With r²SCAN+rVV10, we obtain for In2PaCl6 (P21/c) a volume of 30.3 Å³/atom.
Calculations on monoclinic La2Br2Cl3 (C2/m) with r²SCAN+rVV10 yield a volume of 26.9 Å³/atom.
With r2SCAN, we obtain for monoclinic cobalt monogermanide a volume of 13.0 Å³/atom.
With r2SCAN, we obtain for Ca4PtN (C2/c) a volume of 24.7 Å³/atom.
With r²SCAN+rVV10, we obtain for rhombohedral C12H24N3O12Tb (R3) a volume of 8.4 Å³/atom.
With r2SCAN, we obtain for Mg3Au2Ga4 (C2/m) a volume of 18.4 Å³/atom.
Calculations on monoclinic Ca3EuZr4O12 (Pm) with r2SCAN yield a volume of 13.1 Å³/atom.
Calculations on orthorhombic Ba3ZnP3 (Cmce) with r²SCAN+rVV10 yield a volume of 30.1 Å³/atom.
Calculations on monoclinic Os2O5 (C2/c) with r2SCAN yield a volume of 10.9 Å³/atom.
Calculations on trigonal KAgRhF6 (P312) with r2SCAN yield a volume of 17.3 Å³/atom.
Calculations on Dy12Re5C15 (P-62m) with r2SCAN yield a volume of 15.7 Å³/atom.
With r2SCAN, we obtain for tetragonal Ti2AuZn2 (P4/mbm) a volume of 15.8 Å³/atom.